Computed values

transition-state theory on HSE06-D3(BJ)//r²SCAN+rVV10 gives the reaction Si-H* + BCl3 → Si-BCl2* + HCl (ligand exchange on a hydrogen-ended surface) on 2×1-reconstructed Si(100) with each dimer atom terminated by one H (1.18 nm² surface cell) (remark: not checked against measurements) a base-10 logarithm of the per-site rate (s⁻¹, per free site) of barrier crossing from the gas at 1 Torr and 100 °C of -13.0, a base-10 logarithm of the per-site rate (s⁻¹, per free site) of barrier crossing from the gas at 1 Torr and 200 °C of -9.9, a base-10 logarithm of the per-site rate (s⁻¹, per free site) of barrier crossing from the gas at 1 Torr and 300 °C of -7.8, a base-10 logarithm of the per-site rate (s⁻¹, per free site) of barrier crossing from the gas at 1 Torr and 400 °C of -6.3, a base-10 logarithm of the rate constant (s⁻¹) at 100 °C, with the adsorbed state as the initial state of -6.6 and a base-10 logarithm of the rate constant (s⁻¹) at 200 °C, with the adsorbed state as the initial state of -2.6.
transition-state theory on r²SCAN+rVV10 predicts that the etch step (*O)3Si(CH3) + H2O(g) → (*O)2Si(CH3)(OH) + *OH (H2O breaking the Si-O back bond) on amorphous SiO2 surface bearing 4.1 Si-CH3 groups per square nanometer (reaction site: Si, initial bonds to O: 1.62, 1.64 and 1.67 Å, to C: 1.85 Å, bond broken: 1.62 Å, cell area: 1.45 nm²) (remark: this method missed its lab check on barriers; may include the release of crowding strain; one patch of a glass that a learned potential made; one site of one small amorphous model) has a log10 reaction rate (s⁻¹ per free site, from gas, 1 Torr, 25 °C) of -16.2, a log10 reaction rate (s⁻¹ per free site, from gas, 1 Torr, 250 °C) of -8.4, a log10 reaction rate (s⁻¹ per free site, from gas, 1 Torr, 600 °C) of -4.1, a log10 of the forward rate constant (s⁻¹) at 25 °C, starting from the adsorbed reactant of -12.5, a log10 of the forward rate constant (s⁻¹) at 250 °C, starting from the adsorbed reactant of -2.5 and a log10 of the forward rate constant (s⁻¹) at 600 °C, starting from the adsorbed reactant of 2.8.
transition-state theory on rev-vdW-DF2//r²SCAN+rVV10 gives the etch step (*Ge)(*Si)SiF2 + HF(g) → (*Ge)SiF3 + *SiH (HF breaking the Si-Si back bond; once the site has reacted with 1 HF) on H/Si0.5Ge0.5(100)-(2×1) at a coverage of one H on each dimer atom (at the Si that starts bonded to F at 1.60, F at 1.61, Si at 2.35 and Ge at 2.39 Å, whose 2.35 Å bond breaks, 1.22 nm² cell) (remark: r2SCAN+rVV10 missed its lab check on barriers; one random arrangement of the alloy) a log10 reaction rate (s⁻¹ per free site, from gas, 1 Torr, 25 °C) of -15.7, a log10 reaction rate (s⁻¹ per free site, from gas, 1 Torr, 250 °C) of -7.7, a log10 reaction rate (s⁻¹ per free site, from gas, 1 Torr, 600 °C) of -3.3, a log10 of the forward rate constant (s⁻¹) at 25 °C, starting from the adsorbed reactant of -10.0 and a log10 of the forward rate constant (s⁻¹) at 250 °C, starting from the adsorbed reactant of -0.5.
transition-state theory on ωB97M-V//r²SCAN+rVV10 predicts that the reaction O-ZrCl3* + H2O → O-ZrCl2(OH)* + HCl (co-reactant's ligand exchange; following O-H* + ZrCl4 → O-ZrCl3* + HCl; the grafted Zr is bonded to one O and one OH of the surface) on OH-terminated amorphous InGaZnO4 (6.9 OH/nm²) (1.16 nm² surface cell) (remark: r2SCAN+rVV10 missed its lab check on barriers; a higher saddle may lie on the way; one patch of a glass that a learned potential made; other bonds change too; the products lie above the transition state; the reference surface relaxed to a lower form) has a base-10 logarithm of the per-site rate (s⁻¹, per free site) of barrier crossing from the gas at 1 Torr and 200 °C of 1.3, a base-10 logarithm of the per-site rate (s⁻¹, per free site) of barrier crossing from the gas at 1 Torr and 300 °C of 1.7, a base-10 logarithm of the per-site rate (s⁻¹, per free site) of barrier crossing from the gas at 1 Torr and 400 °C of 2.0, a base-10 logarithm of the rate constant (s⁻¹) at 100 °C, with the adsorbed state as the initial state of 0.8, a base-10 logarithm of the rate constant (s⁻¹) at 200 °C, with the adsorbed state as the initial state of 3.5 and a base-10 logarithm of the rate constant (s⁻¹) at 300 °C, with the adsorbed state as the initial state of 5.3.